Within r2SCAN, Pb2CdSeTe2 in C2/m is found to have a mean atomic volume of 31.2 Å3/atom.